Calculated properties

isolated system of one neutral calcium atom and one neutral molybdenum atom, lowest electronic state found, head-on collision, by centre-of-mass energy
functional: scalar-relativistic MP2
remark: not checked against measurements
distance of closest approach at 10 eV: 1.554 Å
distance of closest approach at 30 eV: 1.318 Å
distance of closest approach at 100 eV: 1.041 Å
distance of closest approach at 300 eV: 0.808 Å
distance of closest approach at 1000 eV: 0.571 Å
distance of closest approach at 3000 eV: 0.3908 Å